Compound; Symmetry; System; Functional; Result
BaTeF6; Fdd2; -; DFT (r2SCAN); "largest linear electro-optic coefficient 2.54 pm/V; maximum electro-optic figure of merit n³r 9.44 pm/V; highest n³r normalized by the relative permittivity in the field direction 1.23 pm/V"
Al2Cu2Se3S; C2; negative charge carriers (e⁻); r2SCAN + SOC; "maximum PF/τ at 300 K 3.0 ×10¹⁰ W/(m K² s); maximum PF/τ at 600 K 12 ×10¹⁰ W/(m K² s); maximum PF/τ at 900 K 27 ×10¹⁰ W/(m K² s)"